First-principles data

crystal & symmetry & case & theory & result \\
\hline
tetragonal CCa$_2$IrZn & P4/mmm & pressure: 15 GPa & SCAN & theoretical band gap 0.00 eV \\
cubic F$_6$SnTi & Fm-3m & - & LDA & elastic constant C44 1.33 GPa; Poisson's ratio (Hill average) 0.392 \\
monoclinic HfO$_6$Si$_2$ & C2 & - & LDA & theoretical smallest direct gap 5.300 eV \\
cubic CaFeMgO$_6$Sr & F-43m & - & HSE & net magnetic moment 0.40 μB per atom \\
CaLi2SiTe4 & I-42m & - & HSE & theoretical band gap 1.06 eV \\
Mg2SnSiN4 & I-42m & - & HSE & theoretical band gap 2.75 eV \\
orthorhombic MgOSc$_3$ & Cmmm & - & WC & density of states within about 0.2 eV of the Fermi level 0.639 states/eV per atom \\
Sr2IrRhZn4 & Amm2 & +3.38% shear strain between [001] and [100] & r²SCAN & mean distance to the nearest neighbour 2.676 Å; shortest distance from Ir to its first shell of neighbours 2.539 Å; longest distance from Ir to its first shell of neighbours 2.562 Å \\
orthorhombic BInIr$_2$ & Cmcm & - & PET-OMat-S (machine-learned potential) & volume 14.1 Å³ per atom \\
rhombohedral CdPb$_4$S$_3$Se$_2$ & R3m & - & r²SCAN & theoretical smallest direct gap 0.833 eV \\
tetragonal Ni$_5$Si$_3$U & P4/mmm & - & HSE & density of states within about 0.2 eV of the Fermi level 0.366 states/eV per atom; spin polarisation near the Fermi level 0.80 %; largest spin moment on one atom 1.982 μB \\
tetragonal AsIn$_2$P$_5$Sb$_2$ & I-4m2 & at the lattice parameters of In$_2$AsAl$_2$P$_5$ & OFR2 & theoretical band gap 0.00 eV \\